Computed values

| Formula | System | Method | Remark | Result |
|---|---|---|---|---|
| In-P bond breaking by H2O in the water-solvated In(OH)2(H2O)-PH2 cluster model of InP | extra explicit H2O: 4, medium: pure water, reaction: hydrolysis | ωB97M-V/SMD//B3LYP-D4 | this method missed its lab check; in ωB97M-V/SMD it lies below a neighboring minimum, so is no barrier from that side; includes the metal's uptake of water; the metal may hold too few waters | Gibbs energy of the second transition state relative to the separated reactants (In-P breaks, 25 °C) 24.2 kJ/mol |
| HCHO adsorbate on Al/Cu-terminated θ-phase CuAl2(101) | - | optB88-vdW//rev-vdW-DF2 | the same calculation in rev-vdW-DF2 missed its lab check on binding energies | harmonic free energy of adsorption at 10 Pa (200 °C) -0.37 eV; harmonic free energy of adsorption at 10 Pa (300 °C) -0.11 eV; harmonic free energy of adsorption at 10 Pa (400 °C) 0.15 eV |